Simulation summary

[DD-RSH-CAM] YSc₂N₃ in P3̄m1, no. 164, Sc interstitial (remark: further charges may be stable): (3+/2+) charge transition level above the VBM = 0.92 eV, (3+/2+) charge transition level below the CBM = 0.00 eV, (2+/+) charge transition level above the VBM = 0.92 eV, (2+/+) charge transition level below the CBM = 0.00 eV, (+/0) charge transition level above the VBM = 0.92 eV, (+/0) charge transition level below the CBM = 0.00 eV